Simulation summary

| compound | space group | system | method | remark | result |
|---|---|---|---|---|---|
| zincblende zinc(II) selenide | - | [110]–[001] shear strain: +3.38% | r2SCAN | - | strain energy 3.368 meV/atom; τ 1.417 GPa |
| tetragonal RuIn3 | P42/mnm, tetragonal | [001]–[110] shear strain: +3.6% | PBEsol | - | strain energy 6.007 meV/atom; τ 2.422 GPa |
| A15 Ti3Ir | Pm-3n | +3.6% biaxial strain in the (001) plane, other dimensions held | SevenNet-l3i5 (machine-learned potential) | - | strain energy 43.01 meV/atom; average of the two in-plane principal stresses (tension taken as positive) 10.82 GPa |
| K2NiF4-type Ba2ZrO4 | - | -4.5% (001) biaxial strain, out-of-plane dimension fixed | PBEsol | - | strain energy 71.50 meV/atom; average of the two in-plane principal stresses (tension taken as positive) -17.46 GPa |
| tetragonal hafnium orthosilicate | I41/amd, tetragonal | biaxially strained by +1% in the (110) plane | SevenNet-l3i5 (machine-learned potential) | - | strain energy 2.132 meV/atom; average of the two in-plane principal stresses (tension taken as positive) 3.103 GPa |
| tetragonal SnSi7 | I-42m, tetragonal | biaxially strained by -3% in the (001) plane | GFN1-xTB (tight binding) | - | strain energy 16.81 meV/atom; average of the two in-plane principal stresses (tension taken as positive) -4.039 GPa |
| monoclinic Zn3Al | C2/m, monoclinic | biaxially strained by +1% in the (010) plane | r2SCAN | doubtful: the k-mesh, or the interpolation on it, may be too coarse | strain energy 1.553 meV/atom; average of the two in-plane principal stresses (tension taken as positive) 1.594 GPa |
| rhombohedral TiSiC2 | R3m, rhombohedral | +2% (0001) biaxial strain, out-of-plane dimension fixed | SCAN+rVV10 | - | strain energy 13.02 meV/atom; average of the two in-plane principal stresses (tension taken as positive) 8.659 GPa |
| trigonal Sn3Ge8Pb | P3m1, trigonal | biaxially strained by -1.5% in the (11-20) plane | rVV10 | - | strain energy 3.483 meV/atom; average of the two in-plane principal stresses (tension taken as positive) -1.233 GPa |
| orthorhombic Rb2Cu2HfS4 | C222, orthorhombic | uniaxially strained by +1.5% along [001] | PET-MAD-S 1.6 (machine-learned potential) | - | strain energy 1.134 meV/atom; uniaxial normal stress (compression negative) 1.000 GPa |
| trigonal GaAl2N3 | P3m1, trigonal | biaxially strained by -2% in the (0001) plane | PET-OMat-S (machine-learned potential) | - | strain energy 12.92 meV/atom; average of the two in-plane principal stresses (tension taken as positive) -9.713 GPa |
| γ-silicon nitride | Fd-3m, cubic | under uniaxial strain of +4.5% in the [111] direction, other dimensions fixed | r2SCAN | - | strain energy 38.35 meV/atom; uniaxial normal stress (compression negative) 32.27 GPa |
| trigonal CsNaMoCl6 | P312, trigonal | biaxially strained by +2.4% in the (0001) plane | MACE-MPA-0 (machine-learned potential) | - | strain energy 1.881 meV/atom; average of the two in-plane principal stresses (tension taken as positive) 0.360 GPa |
| tetragonal SrCu2SiS4 | I-42m, tetragonal | biaxially strained by +3.6% in the (001) plane | r2SCAN | - | strain energy 13.47 meV/atom; average of the two in-plane principal stresses (tension taken as positive) 3.178 GPa |
| rhombohedral graphite (C) | R-3m | -3.6% biaxial strain in the (0001) plane, other dimensions held | rev-vdW-DF2 | - | strain energy 97.92 meV/atom; average of the two in-plane principal stresses (tension taken as positive) -53.56 GPa |
| monoclinic Ba2AuIn3 | Cm, monoclinic | biaxially strained by +1.5% in the (001) plane | CHGNet 0.3.0 (machine-learned potential) | - | strain energy 1.068 meV/atom; average of the two in-plane principal stresses (tension taken as positive) 0.360 GPa |